Computed values

Task: estimate the r²SCAN+rVV10 result for X2-Sc₂SiO₅.
Answer: net magnetization 0.00 Bohr magnetons per atom

Q: What does DFT-HSE06 give for Cu₂ZnSiS₄ in Pmn2₁?
A: The net magnetization is 0.00 Bohr magnetons per atom.

Q: What does r²SCAN+rVV10 give for Ba2Hf7O16 in R-3?
A: The enthalpy of formation is -3.76 eV/atom.

Task: estimate the G0W0@r²SCAN result for Ba₃Hf₂O₇ in I4/mmm (start: r²SCAN).
Answer: minimum over k of Ec(k) − Ev(k) in r2SCAN-based G0W0 5.80 eV and direct QP gap minus fundamental QP gap (G_0W_0 from r2SCAN) 0.11 eV

Q: What does r²SCAN+rVV10 give for Cd(SeH)Br in P6₃mc?
A: The computed energy gap is 2.26 eV.

Task: estimate the DFT-r2SCAN result for Ga9As8N in P1.
Answer: net magnetization 0.00 Bohr magnetons per atom

Task: estimate the DFT-r2SCAN result for the (001) surface of BaNdCuTe3 in Cmcm (remark: perhaps lowered by a distortion).
Answer: specific surface energy 0.42 J/m2

Task: estimate the DFT-r2SCAN result for BaCrO₄ in I4₁/a.
Answer: net magnetization 0.00 Bohr magnetons per atom

Task: estimate the DFT-HSE06 result for Cd₂Pb₂As₃P in C2.
Answer: computed energy gap 0.00 eV

Task: estimate the DFT-r2SCAN result for the (21-30) face of CaCu5-type YCu₅ in P6/mmm.
Answer: specific surface energy 1.60 J/m2

Task: estimate the DFT-r2SCAN result for Zr₂CuAl₅ in P4/mmm.
Answer: volume per atom 16.6 Å³/atom

Task: estimate the DFT-r2SCAN result for ZrNiHg in Cmcm.
Answer: K0 111 GPa

Task: estimate the r²SCAN+rVV10 result for PdTiTe₂ in P2₁/c.
Answer: computed energy gap 0.00 eV

Q: What does DFT-r2SCAN give for In₂₈Ga₃AsO₄₈ in P-1?
A: The volume per atom is 12.8 Å³/atom.

Q: What does DFT-r2SCAN give for Tm6NiTe2 in P-62m?
A: The volume per atom is 25.1 Å³/atom.

Q: What does DFT-r2SCAN give for the (10-11) face of CeIr₃ in R-3m?
A: The workfunction is 3.15 eV.

Q: What does DFT-HSE06 give for KIn(CN)₄ in I4₁/a?
A: The computed energy gap is 7.57 eV.

Task: estimate the DFT-r2SCAN result for MgHf3N4 in R-3m.
Answer: shear modulus 157 GPa and Young modulus 385 GPa

Task: estimate the DFT-r2SCAN result for LiSrP in P63/mmc.
Answer: K0 48 GPa

Q: What does DFT-HSE06 give for LiNb₂O₅ in Cmmm?
A: The volume per atom is 12.6 Å³/atom.

Task: estimate the DFT-r2SCAN result for the (1 1 -2) face of Hf₃As in C2/c.
Answer: specific surface energy 1.94 J/m2

Q: What does r²SCAN+rVV10 give for the (1 1 0) face of Ga₂GeTe in I-42d?
A: The specific surface energy is 0.72 J/m2.

Q: What does DFT-r2SCAN give for FeZr23N12 in Pmm2?
A: The net magnetization is 0.00 Bohr magnetons per atom.

Task: estimate the DFT-r2SCAN result for the (0 1 1) face of La₂Ni in Pnma (no spin).
Answer: specific surface energy 0.86 J/m2